First-principles data

At the vdW-DF2 level, atomic Cl adsorbed on clean Ta(110) (at an adsorbate coverage of 0.81 per square nanometre) shows a shortest Cl(adsorbate)-Ta(surface) bond length of 2.65 angstrom.